amorphous InGaZnO4, O atom (bonded to 1 In, 1 Ga and 1 Zn; 2.72 Å from the defect) at an O vacancy holding one H (charge -1; as H on metal; the missing O was bonded to 1 In, 2 Ga and 1 Zn; nearest metals Ga at 1.8 Å, Ga at 2.1 Å, In at 2.3 Å, Zn at 2.4 Å and In at 3.7 Å)
functional: HSE06 on r2SCAN geometries
remark: such values missed their lab check; a learned potential made the glass; metals trap two of the electrons, and in HSE06 such forms are almost never as stable as charge +1
electric quadrupole coupling constant C_Q of the O-17 nucleus: 3.95 MHz